DFT results

TiNbCSi (P4/mmm, no. 123), under an applied pressure of 1.5 GPa by PBE -> change in volume -0.823 %